First-principles data

Crystal; Case; Method; Remark; Result
Al(OH)2(H2O)-PH2 + H2O2 reaction in water (Al–P bond oxidation, cluster model of AlP); stepwise oxidation mechanism, 3 additional explicit waters, etchant concentration 1 mol/L; ωB97M-V/SMD//B3LYP-D4; "this method missed its lab check; includes the metal's uptake of water; the metal may hold too few waters"; "electronic energy of the reactant complex relative to the separated reactants -73.7 kJ/mol; electronic energy of the first transition state relative to the separated reactants (H transfer) -11.0 kJ/mol; electronic energy of the first intermediate relative to the separated reactants (with the bond whole and no new group other than water on the metal) -78.2 kJ/mol; electronic energy of the second transition state relative to the separated reactants (Al-O forms) -72.3 kJ/mol; electronic energy of the second intermediate relative to the separated reactants (with the bond whole and a new group other than water on the metal) -90.8 kJ/mol; electronic energy of the third transition state relative to the separated reactants (2 H transfers) -64.0 kJ/mol"
Si-O bond scission in Si(CH3)(OH)2-OSi(OH)3 (low-k SiCOH cluster model) by aqueous F⁻ in the presence of NH4⁺; 3 additional explicit water molecules, 1 M preassociated etchant, associative pathway; ωB97M-V/SMD//B3LYP-D4; this method missed its lab check; "electronic energy of the reactant complex relative to the separated reactants -77.1 kJ/mol; electronic energy of the first transition state relative to the separated reactants (Si-F forms) -33.2 kJ/mol; electronic energy of the intermediate relative to the separated reactants (adduct) -46.6 kJ/mol; electronic energy of the second transition state relative to the separated reactants (Si-O breaks) -21.9 kJ/mol; electronic energy of the product complex relative to the separated reactants -46.6 kJ/mol"
wet-etch step in which aqueous OH⁻ breaks the Si-Ge bond of the SiGe cluster model Si(OH)2F-GeH3; 1 M etchant, 3 more waters treated explicitly, associative channel; ωB97M-V/SMD//B3LYP-D4; this method missed its lab check; "electronic energy of the reactant complex relative to the separated reactants -101.4 kJ/mol; electronic energy of the first transition state relative to the separated reactants (Si-O forms) -46.6 kJ/mol; electronic energy of the first intermediate relative to the separated reactants (adduct) -102.3 kJ/mol; electronic energy of the second transition state relative to the separated reactants (Si-Ge breaks) -90.2 kJ/mol; electronic energy of the second intermediate relative to the separated reactants (with the bond broken and a new group on the center) -119.9 kJ/mol; electronic energy of the third transition state relative to the separated reactants (H transfer) -94.1 kJ/mol"
aqueous oxidation of the Si-Si bond of SiH(NH2)2-SiH3 (a cluster model of silicon-rich nitride) by H2O2; stepwise oxidation mechanism, 3 additional explicit waters, etchant concentration 1 mol/L; ωB97M-V/SMD//B3LYP-D4; this method missed its lab check; "electronic energy of the reactant complex relative to the separated reactants -40.0 kJ/mol; electronic energy of the intermediate relative to the separated reactants (adduct) -76.9 kJ/mol; electronic energy of the second transition state relative to the separated reactants (Si-O forms, Si-Si breaks, O-O breaks and H transfer) -38.7 kJ/mol; electronic energy of the product complex relative to the separated reactants -629.3 kJ/mol"